Computed values

| Formula | Symmetry | Functional | E_form [eV atom⁻¹] |
|---|---|---|---|
| RbFe(CO₃)(SeO₃) | #146 | r2SCAN+U+rVV10 | -1.53 |